Simulation summary

When the (100) surface of ScGa7Se20 (space group Cm) is calculated with r2SCAN+rVV10, the surface energy per unit area is 0.19 J m-2.